DFT results

With learned potential, on a structure that it relaxed and DFT didn't, we obtain for the Ge2Pt (111) surface (space group Fm-3m, no. 225) (slab: large) a ΔE_O* (MLFF energy and relaxation, not DFT-relaxed) of 1.34 eV, an adsorption energy of OH predicted by a machine-learned interatomic potential on its own optimized structure, with no DFT optimization of 0.04 eV and an adsorption energy difference (O minus OH) from a machine-learning interatomic potential at its own optimized geometry without DFT reoptimization of 1.30 eV.
Calculations on the BFe4Pt4Rh (001) surface (space group P1, no. 1) with learned potential, on a structure that it relaxed and DFT didn't yield a ΔE_O* (MLFF energy and relaxation, not DFT-relaxed) of 0.85 eV.
With learned potential, on a structure that it relaxed and DFT didn't, we obtain for the MnP-type AsRh (011) surface a ΔE_O* (MLFF energy and relaxation, not DFT-relaxed) of 1.66 eV, an adsorption energy of OH predicted by a machine-learned interatomic potential on its own optimized structure, with no DFT optimization of 0.47 eV and an adsorption energy difference (O minus OH) from a machine-learning interatomic potential at its own optimized geometry without DFT reoptimization of 1.19 eV.
With learned potential, on a structure that it relaxed and DFT didn't, we obtain for the AgTiV5W3 (110) surface (space group P4/nmm, no. 129) (slab: large) a ΔE_O* (MLFF energy and relaxation, not DFT-relaxed) of -2.27 eV.